With r2SCAN, we obtain for La$_3$InTe$_6$ (space group Pnnm) a compression modulus of 48 GPa. With r2SCAN, we obtain for BiInSeS$_2$ (space group Pnma) a compression modulus of 28 GPa.